Simulation summary

crystal, symmetry, functional, remark, largest atomic moment [μB], magnetisation [T], size of the spin polarisation at Fermi level [%], lead of parallel spins over the best other order [meV per magnetic atom]
Ni₄Mo₁₁N₁₆, "P3m1, #156", r2SCAN, the magnetic order is undecided, 1.30, 0.09, 14, -38